Simulation summary

We ran LAK with a full core hole on r2SCAN geometries on the O atom (of those within 4 Å) whose 1s level changes most at an O vacancy (charge +2) in amorphous-phase InGaZnO4 (remark: such values missed their lab check; a learned potential made the glass; some sites include a lasting rearrangement of the glass) and found that its mean O K-edge XAS centroid shift over 71 sites, relative to the same atom in the defect-free structure is -0.11 eV, its first-moment (centroid) shift ΔE of the O K-edge absorption versus the same atom in the defect-free host, lowest of 71 sites is -0.77 eV, its shift of the intensity-weighted mean energy of the oxygen K-edge absorption from the same atom's defect-free value, maximum over 71 sites is 0.62 eV, its SD (1σ) of the shift in O K-edge XANES centroid energy over 71 sites is 0.28 eV and its average shift in the center of gravity of the O K-edge absorption relative to the same atom without the defect (5 sites with 2 In and 1 Ga nearest neighbors) is -0.21 eV.
We ran r2SCAN with half a core hole on the O atom (of those within 4 Å) whose 1s level changes most at an O vacancy (charge +2) in amorphous In-Zn mixed oxide with a molar In-to-Zn ratio of 5:1 (remark: such values missed their lab check; a learned potential made the glass; some sites aren't minima in HSE06; some sites include a lasting rearrangement of the glass) and found that its mean O K-edge XAS centroid shift over 34 sites, relative to the same atom in the defect-free structure is -0.13 eV, its first-moment (centroid) shift ΔE of the O K-edge absorption versus the same atom in the defect-free host, lowest of 34 sites is -0.86 eV, its shift of the intensity-weighted mean energy of the oxygen K-edge absorption from the same atom's defect-free value, maximum over 34 sites is 0.82 eV, its SD (1σ) of the shift in O K-edge XANES centroid energy over 34 sites is 0.37 eV, its average shift in the center of gravity of the O K-edge absorption relative to the same atom without the defect (4 sites with 2 In and 1 Zn nearest neighbors) is -0.12 eV and its O K-edge XAS centroid shift versus the same atom in the defect-free cell, averaged over 7 sites with 3 In neighbours is -0.02 eV.
When a hydroxyl's O at interstitial H (charge +1) in a-In–Ga–Zn–O with cation ratio In:Ga:Zn = 1:1:2 is calculated with LAK with a full core hole on r2SCAN geometries (remark: such values missed their lab check; a learned potential made the glass; some sites include a lasting rearrangement of the glass), the mean O K-edge XAS centroid shift over 34 sites, relative to the same atom in the defect-free structure is 0.91 eV, the first-moment (centroid) shift ΔE of the O K-edge absorption versus the same atom in the defect-free host, lowest of 34 sites is 0.33 eV, the shift of the intensity-weighted mean energy of the oxygen K-edge absorption from the same atom's defect-free value, maximum over 34 sites is 1.35 eV, the SD (1σ) of the shift in O K-edge XANES centroid energy over 34 sites is 0.23 eV, the average shift in the center of gravity of the O K-edge absorption relative to the same atom without the defect (4 sites with 1 Ga and 1 Zn nearest neighbors) is 0.82 eV and the average shift in the center of gravity of the O K-edge absorption relative to the same atom without the defect (7 sites with 2 In and 1 Zn nearest neighbors) is 0.87 eV.
We ran r2SCAN with half a core hole on a hydroxyl's O at interstitial H (charge +1) in amorphous In-Zn mixed oxide with a molar In-to-Zn ratio of 1:5 (remark: such values missed their lab check; a learned potential made the glass; some sites include a lasting rearrangement of the glass) and found that its mean O K-edge XAS centroid shift over 27 sites, relative to the same atom in the defect-free structure is 1.50 eV, its first-moment (centroid) shift ΔE of the O K-edge absorption versus the same atom in the defect-free host, lowest of 27 sites is 1.13 eV, its shift of the intensity-weighted mean energy of the oxygen K-edge absorption from the same atom's defect-free value, maximum over 27 sites is 1.89 eV, its SD (1σ) of the shift in O K-edge XANES centroid energy over 27 sites is 0.22 eV, its average shift in the center of gravity of the O K-edge absorption relative to the same atom without the defect (6 sites with 1 In and 2 Zn nearest neighbors) is 1.54 eV and its O K-edge XAS centroid shift versus the same atom in the defect-free cell, averaged over 19 sites with 3 Zn neighbours is 1.48 eV.
When the O atom (of those within 4 Å) whose 1s level changes most at an O vacancy (charge +2) in amorphous In-Ga-Zn oxide (In:Ga:Zn = 1:2:1) is calculated with r2SCAN with half a core hole (remark: such values missed their lab check; a learned potential made the glass; some sites aren't minima in HSE06; some sites include a lasting rearrangement of the glass), the mean O K-edge XAS centroid shift over 34 sites, relative to the same atom in the defect-free structure is -0.17 eV, the first-moment (centroid) shift ΔE of the O K-edge absorption versus the same atom in the defect-free host, lowest of 34 sites is -0.78 eV, the shift of the intensity-weighted mean energy of the oxygen K-edge absorption from the same atom's defect-free value, maximum over 34 sites is 0.84 eV, the SD (1σ) of the shift in O K-edge XANES centroid energy over 34 sites is 0.31 eV, the average shift in the center of gravity of the O K-edge absorption relative to the same atom without the defect (6 sites with 2 Ga and 1 Zn nearest neighbors) is -0.10 eV and the average shift in the center of gravity of the O K-edge absorption relative to the same atom without the defect (3 sites with 2 Ga and 2 Zn nearest neighbors) is -0.46 eV.
We ran LAK with a full core hole on r2SCAN geometries on a hydroxyl's O at interstitial H (charge +1) in amorphous In-Ga mixed oxide with a molar In-to-Ga ratio of 1:5 (remark: such values missed their lab check; a learned potential made the glass; some sites include a lasting rearrangement of the glass) and found that its average shift in the center of gravity of the O K-edge absorption relative to the same atom without the defect (9 sites with 1 In and 1 Ga nearest neighbors) is 0.97 eV and its average shift in the center of gravity of the O K-edge absorption relative to the same atom without the defect (4 sites with 1 In and 2 Ga nearest neighbors) is 0.85 eV.
When the O atom (of those within 4 Å) whose 1s level changes most at an O vacancy (charge 0) in amorphous In-Ga mixed oxide with a molar In-to-Ga ratio of 1:2 is calculated with r2SCAN with half a core hole (remark: such values missed their lab check; a learned potential made the glass; some sites may ionize in a larger cell; some sites include a lasting rearrangement of the glass), the mean O K-edge XAS centroid shift over 33 sites, relative to the same atom in the defect-free structure is -0.11 eV, the first-moment (centroid) shift ΔE of the O K-edge absorption versus the same atom in the defect-free host, lowest of 33 sites is -0.81 eV, the shift of the intensity-weighted mean energy of the oxygen K-edge absorption from the same atom's defect-free value, maximum over 33 sites is 0.49 eV, the SD (1σ) of the shift in O K-edge XANES centroid energy over 33 sites is 0.27 eV, the O K-edge XAS centroid shift versus the same atom in the defect-free cell, averaged over 4 sites with 3 Ga neighbours is -0.13 eV and the average shift in the center of gravity of the O K-edge absorption relative to the same atom without the defect (9 sites with 2 In and 1 Ga nearest neighbors) is 0.04 eV.